First-principles data

underdense amorphous InGaZnO4 of density 5.53 g/cm³, In atom (with a share of the trapped electrons; neighbours O at 2.17, 2.22 and 2.22 Å; nearest metal Zn at 3.07 Å; 1.48 Å from the defect) at an O vacancy with one H 2.6 Å away (charge -1; as H on metal; the missing O was bonded to 2 In and 1 Zn; the metals nearest to the vacant site are In at 1.5 Å, In at 1.9 Å, Zn at 3.3 Å, Zn at 3.4 Å and Zn at 3.5 Å); LAK ΔSCF on r2SCAN geometries (remark: not checked against measurements; a learned potential made the glass; the structure isn't a minimum in HSE06; metals trap two of the electrons, and in HSE06 such forms are almost never as stable as charge +1; without the cell's charged background, about 0.2 eV higher per unit of positive charge); EB(In 3d) − ⟨EB(In 3d, defect-free film)⟩ -0.01 eV
In-Ga-Zn oxide (amorphous, 1:4:1 metal atomic ratio), In atom (with a share of the trapped electrons; neighbours O at 2.14, 2.23, 2.42 and 2.47 Å; nearest metal Zn at 2.71 Å; 4.24 Å from the defect) at interstitial H (charge -1; as a hydroxyl; nearest metals Ga at 2.4 Å, Zn at 2.5 Å, Ga at 2.8 Å, In at 2.8 Å and Zn at 3.0 Å); LAK ΔSCF on r2SCAN geometries (remark: not checked against measurements; a learned potential made the glass; metals trap two of the electrons, and in HSE06 such forms are almost never as stable as charge +1; without the cell's charged background, about 0.2 eV higher per unit of positive charge); EB(In 3d) − ⟨EB(In 3d, defect-free film)⟩ -0.63 eV
In-Ga-Zn oxide (amorphous, 2:1:3 metal atomic ratio), In atom (neighbours O at 2.05, 2.11, 2.13, 2.18 and 2.23 Å; nearest metal Zn at 3.22 Å; 2.33 Å from the defect) at an O vacancy (charge +2; the missing O was bonded to 3 In and 1 Ga; nearest metals In at 2.2 Å, In at 2.3 Å, In at 2.5 Å, Ga at 2.6 Å and Ga at 3.1 Å); HSE06 ΔSCF on r2SCAN geometries (remark: not checked against measurements; a learned potential made the glass; without the cell's charged background, about 0.2 eV higher per unit of positive charge); EB(In 3d) − ⟨EB(In 3d, defect-free film)⟩ 0.12 eV
In-Ga-Zn oxide (amorphous, 5:1:3 metal atomic ratio), In atom (with a share of the trapped electrons; neighbours O at 2.11, 2.19, 2.20 and 2.22 Å; nearest metal In at 2.96 Å; 1.9 Å from the defect) at an O vacancy (charge 0; the missing O was bonded to 4 In; nearest metals In at 1.8 Å, In at 1.9 Å, In at 1.9 Å, In at 3.6 Å and In at 3.7 Å); r2SCAN ΔSCF (remark: not checked against measurements; a learned potential made the glass); EB(In 3d) − ⟨EB(In 3d, defect-free film)⟩ -0.12 eV
amorphous In-Ga oxide (In:Ga = 1:2), In atom (neighbours O at 2.04, 2.07, 2.13, 2.23, 2.33 and 2.59 Å; nearest metal Ga at 3.15 Å; 2.71 Å from the defect) at interstitial H (charge +1; as a hydroxyl; nearest metals Ga at 2.5 Å, Ga at 2.7 Å, Ga at 2.7 Å, In at 2.7 Å and Ga at 3.3 Å); LAK ΔSCF on r2SCAN geometries (remark: not checked against measurements; a learned potential made the glass; without the cell's charged background, about 0.2 eV higher per unit of positive charge); EB(In 3d) − ⟨EB(In 3d, defect-free film)⟩ 0.00 eV
In-Ga-Zn oxide (amorphous, 2:1:1 metal atomic ratio), In atom (with a share of the trapped electrons; neighbours O at 2.17, 2.18, 2.20, 2.37 and 2.37 Å; nearest metal In at 2.86 Å; 2.74 Å from the defect) at interstitial H (charge -1; as a hydroxyl; nearest metals Zn at 2.6 Å, Ga at 2.7 Å, In at 2.7 Å, In at 2.7 Å and Zn at 3.1 Å); r2SCAN ΔSCF (remark: not checked against measurements; a learned potential made the glass; it may ionize in a larger cell; metals trap two of the electrons, and in HSE06 such forms are almost never as stable as charge +1; without the cell's charged background, about 0.2 eV higher per unit of positive charge); EB(In 3d) − ⟨EB(In 3d, defect-free film)⟩ -0.31 eV
amorphous In-Ga-Zn oxide (In:Ga:Zn = 2:3:1), In atom (with a share of the trapped electrons; neighbours O at 2.17, 2.21, 2.23 and 2.28 Å; nearest metal In at 2.85 Å; 1.71 Å from the defect) at an O vacancy (charge 0; the missing O was bonded to 3 In and 1 Ga; nearest metals In at 1.7 Å, In at 2.3 Å, Ga at 2.5 Å, Ga at 2.8 Å and In at 2.8 Å); LAK ΔSCF on r2SCAN geometries (remark: not checked against measurements; a learned potential made the glass); EB(In 3d) − ⟨EB(In 3d, defect-free film)⟩ -0.45 eV
amorphous form of In2O3, In atom (neighbours O at 2.08, 2.14, 2.26, 2.29 and 2.32 Å; H at 1.85 Å; nearest metal In at 3.04 Å; 1.85 Å from the defect) at an O vacancy holding one H (charge -1; as H on metal; the missing O was bonded to 4 In; nearest metals In at 1.9 Å, In at 2.2 Å, In at 2.4 Å, In at 2.4 Å and In at 3.4 Å); LAK ΔSCF on r2SCAN geometries (remark: not checked against measurements; a learned potential made the glass; it may ionize in a larger cell; metals trap two of the electrons, and in HSE06 such forms are almost never as stable as charge +1; includes a lasting rearrangement of the glass; without the cell's charged background, about 0.2 eV higher per unit of positive charge); EB(In 3d) − ⟨EB(In 3d, defect-free film)⟩ -0.30 eV